Q: What does r2SCAN give for CrB-type GaLa?
A: The density is 6.18 g/cm³.

Q: What does r2SCAN give for Fe3Rh3Pd2 [Immm] (remark: elastically unstable)?
A: The density is 10.3 g/cm³.

Task: estimate the r2SCAN result for CaBiGaO5 [C2/c].
Answer: density 6.04 g/cm³

Q: What does r2SCAN give for LiCsSO4 [Pnma, orthorhombic]?
A: The density is 3.47 g/cm³.

Task: estimate the r2SCAN result for PtPd2Si [Fmmm, orthorhombic].
Answer: density 12.5 g/cm³

Task: estimate the r2SCAN+rVV10 result for NpPb2Na3Se6 [C2/m, monoclinic].
Answer: density 6.24 g/cm³

Q: What does r2SCAN give for Cu4SrS3 [Cmcm, orthorhombic]?
A: The density is 5.33 g/cm³.

Q: What does r2SCAN give for In7AuLa2 [P4mm, tetragonal]?
A: The density is 7.96 g/cm³.

Q: What does r2SCAN give for Sn2PdIrCa [P4/nmm, tetragonal]?
A: The density is 8.68 g/cm³.

Q: What does r2SCAN+U give for FeZnCa2O6 [R-3, rhombohedral]?
A: The density is 4.56 g/cm³.

Task: estimate the r2SCAN result for PdTi2As2 [P6_3/mmc, hexagonal].
Answer: density 6.94 g/cm³

Task: estimate the r2SCAN result for ZrCe2Se5 [Pnma, orthorhombic].
Answer: density 6.40 g/cm³

Task: estimate the r2SCAN result for ZnAu3Sr [I4mm, tetragonal].
Answer: density 11.2 g/cm³

Q: What does r2SCAN give for Zn2Cu2MgLa [P-3m1, trigonal] (remark: elastically unstable)?
A: The density is 6.25 g/cm³.

Q: What does r2SCAN give for Pt5Mg4Sc [P4/mmm, tetragonal] (remark: elastically unstable)?
A: The density is 11.6 g/cm³.

Q: What does r2SCAN+U give for MnSb3P4O16 [Pm, monoclinic]?
A: The density is 4.16 g/cm³.

Q: What does r2SCAN+rVV10 give for Ag2AuAsSe4 [I-4]?
A: The density is 6.54 g/cm³.

Q: What does r2SCAN give for Pt6GaSi [I-42m]?
A: The density is 17.7 g/cm³.

Q: What does r2SCAN give for tetragonal ThAs2?
A: The density is 8.73 g/cm³.

Task: estimate the r2SCAN result for NiPt2Ge [I4/mcm, tetragonal].
Answer: density 15.5 g/cm³

Task: estimate the r2SCAN result for PdRh3La2Sb4 [P-4m2, tetragonal].
Answer: density 8.89 g/cm³

Task: estimate the r2SCAN result for PuK4F10 [I4/m, tetragonal].
Answer: density 3.77 g/cm³

Task: estimate the r2SCAN+rVV10 result for SnSr2Se4 [P2_1/m, monoclinic].
Answer: density 4.85 g/cm³

Q: What does r2SCAN give for Ir5V4Ti [Pmma, orthorhombic]?
A: The density is 14.5 g/cm³.

Q: What does r2SCAN give for TaInBaO5 [C2/c, monoclinic] (remark: elastically unstable)?
A: The density is 6.80 g/cm³.

Task: estimate the r2SCAN result for Ti5WRh4 [P4/mmm].
Answer: density 9.27 g/cm³

Task: estimate the r2SCAN+rVV10 result for IrS2O8 [C2/m, monoclinic].
Answer: density 4.54 g/cm³

Task: estimate the r2SCAN result for Zn2CeLaAs2O2 [P4mm, tetragonal].
Answer: density 6.56 g/cm³

Q: What does r2SCAN+rVV10 give for RuY7I12 [R-3, rhombohedral]?
A: The density is 5.05 g/cm³.

Q: What does r2SCAN+rVV10 give for SO2F2 [P4_12_12, tetragonal]?
A: The density is 2.39 g/cm³.

Task: estimate the r2SCAN result for Pt5Mg4Sb4 [R3m, rhombohedral].
Answer: density 10.1 g/cm³

Task: estimate the r2SCAN result for Ga7ZnCa2 [P-4m2, tetragonal].
Answer: density 5.41 g/cm³